Calculated properties

calcite-type AlBO₃ (R3̄c) was studied in PBEsol, where its hole effective mass (harmonic mean over directions) equals 1.250 m_e.
Within r2SCAN+D3(BJ), W5S6Se4 (Cm) (-2.4% biaxial strain in the (001) plane, other dimensions held) is found to have a hole effective mass (harmonic mean over directions) of 0.722 m_e, a strain energy Es of 13.31 meV/atom and a half-trace of the in-plane stress tensor (compression negative) of -4.867 GPa.
Within LDA, monoclinic Al₃GaN₂P₂ (Pm) is found to have a hole effective mass (harmonic mean over directions) of 0.428 m_e.
tetragonal LaLiO₇V₂ (I4̄m2) (+3% axial strain along [110] at fixed cross-section) was studied in r²SCAN (remark: doubtful), where its hole effective mass (harmonic mean over directions) equals 1.487 m_e.
Within rev-vdW-DF2, monoclinic AlB₂N₃ (Cm) (at 4 gigapascals) (remark: doubtful) is found to have a hole effective mass (harmonic mean over directions) of 1.081 m_e.
tetragonal O₆PbSrTi₂ (I4̄2m) was studied in BLYP (remark: doubtful), where its hole effective mass (harmonic mean over directions) equals 1.093 m_e.
Within PBE, orthorhombic AlAuO₆Ti₂ (Pmm2) (at 5 gigapascals) (remark: doubtful) is found to have a hole effective mass (harmonic mean over directions) of 3.426 m_e.
Within PBE, monoclinic GeO₈Si₃ (C2/m) (under biaxial strain of +2% in the (100) plane) is found to have a hole effective mass (harmonic mean over directions) of 1.305 m_e.
Within PBE, MgZnSe2 (P3m1) is found to have a hole effective mass (harmonic mean over directions) of 0.346 m_e, a VRH shear modulus G of 19.64 GPa, a polycrystalline Young's modulus (Hill) of 52.11 GPa, an elastic stiffness constant C11 of 77.77 GPa and an elastic stiffness constant C12 of 38.75 GPa.
Within r²SCAN, Sc5In2N7 (R-3m) (+0.75% biaxial strain in the (0001) plane) is found to have a hole effective mass (harmonic mean over directions) of 0.420 m_e.
Within LDA (VWN), trigonal Bi₂GeS₇Sb₂ (P3m1) is found to have a hole effective mass (harmonic mean over directions) of 0.402 m_e.
rhombohedral AlAsPTl (R3m) was studied in PBEsol+D3, where its hole effective mass (harmonic mean over directions) equals 0.076 m_e, its VRH shear modulus G equals 30.72 GPa, its polycrystalline Young's modulus (Hill) equals 79.58 GPa, its elastic stiffness constant C11 equals 114.9 GPa and its elastic stiffness constant C12 equals 45.14 GPa.
monoclinic O₄ScTa (P2₁) was studied in PBEsol (remark: doubtful), where its hole effective mass (harmonic mean over directions) equals 3.323 m_e.
trigonal BGaN₃Sc (P3m1) (at the lattice parameters of GaAlBN₃) was studied in PBE, where its hole effective mass (harmonic mean over directions) equals 0.833 m_e.
cubic Br₆Cs₃Lu (Fm3̄m) (at 1 gigapascals) was studied in PBEsol (remark: doubtful), where its hole effective mass (harmonic mean over directions) equals 2.280 m_e.
Be4I5Br3 (P1) (at 0.5 GPa) was studied in LDA (remark: doubtful), where its hole effective mass (harmonic mean over directions) equals 2.613 m_e.
Within PBE, monoclinic Li₂O₃Zr (under biaxial strain of -1% in the (001) plane) (remark: doubtful) is found to have a hole effective mass (harmonic mean over directions) of 1.479 m_e.
trigonal Ga₂InO₆Sc (P3̄m1) was studied in PBEsol, where its hole effective mass (harmonic mean over directions) equals 2.059 m_e.
orthorhombic AuLa₄LiO₈ (Cmmm) (+4.5% axial strain along [001] at fixed cross-section) was studied in PBEsol, where its hole effective mass (harmonic mean over directions) equals 3.685 m_e, its strain energy Es equals 22.96 meV/atom and its tension-positive uniaxial stress equals 11.09 GPa.
tetragonal HfMgO₃ (P4mm) (at the lattice parameters of MgTiO₃) was studied in PBE (remark: doubtful), where its hole effective mass (harmonic mean over directions) equals 1.456 m_e.
rhombohedral AlGa₃O₆ (R3) (under biaxial strain of +0.8% in the (101̄0) plane) was studied in PBE+D3 (remark: doubtful), where its hole effective mass (harmonic mean over directions) equals 1.447 m_e.
CdZnSSe (Cm) (-3% biaxial strain in the (010) plane) was studied in PBE, where its hole effective mass (harmonic mean over directions) equals 0.309 m_e, its strain energy Es equals 13.04 meV/atom and its half-trace of the in-plane stress tensor (compression negative) equals -2.617 GPa.
Within r2SCAN+rVV10, trigonal Al₃As₂Sb (P3m1) (under biaxial strain of +1.5% in the (101̄0) plane) is found to have a hole effective mass (harmonic mean over directions) of 0.249 m_e, a strain energy Es of 4.759 meV/atom and a half-trace of the in-plane stress tensor (compression negative) of 2.040 GPa.
Within LDA, rhombohedral BiCu₃S₃ (R3̄) (remark: doubtful) is found to have a hole effective mass (harmonic mean over directions) of 0.965 m_e.